Computed values

## GeInGaSe4 [I-4m2]
r2SCAN results
electronic DOS g(EF): 0.268 states/eV per atom